Simulation summary

[r2SCAN] Zn3AsON3 (Cm): bulk modulus = 157 GPa
[diffusion Monte Carlo on cohesion (with LDA's fixed nodes)] trilithium arsenide (P6_3/mmc, #194): cohesive energy by diffusion Monte Carlo = 2.75 eV per atom